First-principles data

With r²SCAN, we obtain for the 10 O atoms (those within 4 Å of the defect) at an O vacancy holding one H (charge +1; as H on metal; the missing O was bonded to 1 In, 2 Ga and 1 Zn; nearest metals Ga at 1.7 Å, In at 2.5 Å, Ga at 2.6 Å, Zn at 2.7 Å and Ga at 3.4 Å) in amorphous InGaZnO4 of low density (5.53 g/cm³) (remark: not checked against measurements; a learned potential made the glass; without the cell's charged background, about 0.2 eV higher per unit of positive charge) a mean initial-state O 1s binding-energy shift (relative to the same atoms without the defect) of -0.17 eV.
With r²SCAN, we obtain for the 90 O atoms in amorphous In-Ga-Zn oxide (In:Ga:Zn = 1:1:2) (defect-free, quenched sample 2) (remark: not checked against measurements; a learned potential made the glass) a mean initial-state O 1s binding-energy shift (of the 8 bonded to 2 Ga and 1 Zn, relative to the mean of all) of 0.10 eV, a mean initial-state O 1s binding-energy shift (of the 8 bonded to 1 Ga and 2 Zn, relative to the mean of all) of -0.05 eV, a mean initial-state O 1s binding-energy shift (of the 4 bonded to 1 Ga and 3 Zn, relative to the mean of all) of 0.15 eV, a mean initial-state O 1s binding-energy shift (of the 5 bonded to 2 In and 1 Ga, relative to the mean of all) of -0.08 eV, a mean initial-state O 1s binding-energy shift (of the 4 bonded to 2 In, 1 Ga and 1 Zn, relative to the mean of all) of 0.12 eV and a mean initial-state O 1s binding-energy shift (of the 3 bonded to 2 In and 1 Zn, relative to the mean of all) of -0.55 eV.